[DD-PBE0 on HSE06 geometries] InGaZnO4 [P2/m], Al on Zn's site next to a vacancy of In, Ga and Zn ordered in rows, charge -1, spin 1/2, on the In site with 6 O at a mean 2.19 Å, about Cs symmetry, nucleus: Zn with 5 O at 1.96 to 2.22 Å, 2.02 Å from the atom with the most spin (remark: the isotropic part lacks core polarization): isotropic ⁶⁷Zn hyperfine coupling a = -16.9 MHz, axial ⁶⁷Zn hyperfine coupling b (A∥ = a + 2b) = 1.89 MHz
[PBEsol on HSE06 geometries] zincite (ZnO), Se_{O} center, charge +1, spin 1/2, about C1 symmetry, nucleus: Zn with 3 O at 1.92 to 1.93 Å and 1 Se at 2.49 Å, 2.49 Å from the atom with the most spin (remark: the isotropic part lacks core polarization): isotropic ⁶⁷Zn hyperfine coupling a = -10.7 MHz, axial ⁶⁷Zn hyperfine coupling b (A∥ = a + 2b) = 3.31 MHz